First-principles data

Task: estimate the PET-OMAD-S (machine-learned potential) result for the (001) surface of LaIrGe2 (Cmcm) (8.7 Å film).
Answer: surface energy 1.00 J/m²

Q: What does DFT-HSE06 give for the (100) surface of Y2IrNiAl (Imm2) (8.3 Å film) (remark: doubtful: it includes the strain energy of another functional's geometry)?
A: The surface energy is 1.51 J/m².

Task: estimate the DFT-HSE06 result for the (001) surface of CaCoF4 (calcium cobalt fluoride) (I4_1/a) (t_film = 10.9 Å).
Answer: surface energy 0.49 J/m²

Task: estimate the HSE03 result for the (110) surface of Mg-Fe-Rh compound MgFe4Rh5 (P4/mmm) (t_film = 4.2 Å) (remark: doubtful: it includes the strain energy of another functional's geometry).
Answer: surface energy 2.02 J/m²